Task: estimate the GGA-PBEsol result for InGa₃AlP₅ (R3m) (remark: without LO-TO splitting).
Answer: highest zone-center phonon 450 cm⁻¹

Task: estimate the GGA-PBE result for BaTi2O5 (C2/m) (+3% biaxial strain in the (001) plane).
Answer: hole mass (harmonic mean over directions) 2.727 m_e, energy relative to the unstrained cell 15.01 meV/atom and mean in-plane stress, positive in tension 6.143 GPa

Q: What does SevenNet-l3i5 (machine-learned potential) give for Mg2Hg3S5 (Imm2) (remark: without LO-TO splitting)?
A: The highest zone-center phonon is 329 cm⁻¹.

Q: What does TPSS give for a 2D sheet of indium monoselenide (biaxial in-plane strain ε = +0.75%)?
A: The electron affinity is 4.49 eV.